Crystal, Space group, Method, Result
triclinic C2H8Br3CuNO, "P-1, No. 2", r2SCAN+rVV10, C11 36.5 GPa; C12 13.4 GPa; C13 13.1 GPa; C22 22.1 GPa; C23 13.7 GPa; C33 22.1 GPa
monoclinic Ag2IrLa8, "C2/m, No. 12", r2SCAN, EFG Vzz (Ag) 6.20 ×10²¹ V/m²; asymmetry parameter of the electric field gradient at Ag 0.28
orthorhombic AlCo5, "Cmmm, No. 65", r2SCAN, formation energy per atom -0.15 eV atom⁻¹
monoclinic CaZnTe2O6, "C2/c, No. 15", HSE06, "calculated Eg (direct) 4.59 eV; calculated electronic band gap Eg with SOC included 4.44 eV; calculated direct gap Eg,dir with spin-orbit coupling included 4.58 eV"